First-principles data

At the r²SCAN+rVV10 level, amorphous C66H34 at 2.601 g/cm³ (remark: a learned potential made the glass) shows an E of 449.494 GPa, a mean coordination number of 3.688, an average bond length of 1.495 Å, an E_form of 0.306 eV per atom and a calculated pressure of 26.525 GPa.
According to r²SCAN+rVV10, a-Si55H31N14 (1.885 g/cm3) (remark: a learned potential made the glass) has an E of 62.924 GPa, a mean coordination number of 3.760, an average bond length of 2.168 Å, an E_form of -0.098 eV per atom and a calculated pressure of -1.017 GPa.